Calculations on YScTaNbO8 in P2 with TPSS yield a ΔHf of -3.14 eV atom⁻¹.

With MACE-MPA-0 (machine-learned potential), we obtain for AgPtNi2Cd3Sn3 in Pm a ΔHf of -0.13 eV atom⁻¹.

With PBE, we obtain for SrPtAs in P63/mmc a ΔHf of -1.01 eV atom⁻¹.

With PBE, we obtain for ScZnAlO4 in R3m (remark: doubtful: it includes the strain energy of another functional's geometry) a ΔHf of -2.47 eV atom⁻¹.